Calculated properties

| Crystal | Functional | Remark | Result |
|---|---|---|---|
| gas-phase reaction ZnCl2(CO) → ZnCl2 + CO | PBE0-D3(BJ) | - | d(Zn-C) to the leaving ligand in the reactant 2.486 angstrom; sum of Wiberg-Mayer bond orders to the leaving ligand 0.09; relaxed stretching force constant of the bond being broken 11 N/m; Bader charge of the leaving ligand in the reactant 0.05 e; vertical electronic dissociation energy (unrelaxed fragments) 27 kJ mol⁻¹ |
| gas-phase reaction ZnMe2(CO) → ZnMe2 + CO | PBE0-D3(BJ) | a ligand is only loosely held | d(Zn-C) to the leaving ligand in the reactant 3.172 angstrom; sum of Wiberg-Mayer bond orders to the leaving ligand 0.00; Bader charge of the leaving ligand in the reactant 0.01 e; vertical electronic dissociation energy (unrelaxed fragments) 7 kJ mol⁻¹ |
| gas-phase reaction ZnMe(OiPr) → Zn(OiPr) + Me | PBE0-D3(BJ) | - | d(Zn-C) to the leaving ligand in the reactant 1.905 angstrom; sum of Wiberg-Mayer bond orders to the leaving ligand 0.67; relaxed stretching force constant of the bond being broken 244 N/m; Bader charge of the leaving ligand in the reactant -0.34 e; vertical electronic dissociation energy (unrelaxed fragments) 355 kJ mol⁻¹ |
| gas-phase reaction ZnMeEt → ZnEt + Me | PBE0-D3(BJ) | - | d(Zn-C) to the leaving ligand in the reactant 1.928 angstrom; sum of Wiberg-Mayer bond orders to the leaving ligand 0.55; relaxed stretching force constant of the bond being broken 227 N/m; Bader charge of the leaving ligand in the reactant -0.41 e; vertical electronic dissociation energy (unrelaxed fragments) 346 kJ mol⁻¹ |
| gas-phase reaction ZnMeBr → ZnBr + Me | PBE0-D3(BJ) | - | d(Zn-C) to the leaving ligand in the reactant 1.914 angstrom; sum of Wiberg-Mayer bond orders to the leaving ligand 0.65; relaxed stretching force constant of the bond being broken 238 N/m; Bader charge of the leaving ligand in the reactant -0.32 e; vertical electronic dissociation energy (unrelaxed fragments) 344 kJ mol⁻¹ |
| gas-phase reaction ZnMe(NEt2) → Zn(NEt2) + Me | PBE0-D3(BJ) | - | d(Zn-C) to the leaving ligand in the reactant 1.912 angstrom; sum of Wiberg-Mayer bond orders to the leaving ligand 0.63; relaxed stretching force constant of the bond being broken 241 N/m; Bader charge of the leaving ligand in the reactant -0.37 e; vertical electronic dissociation energy (unrelaxed fragments) 362 kJ mol⁻¹ |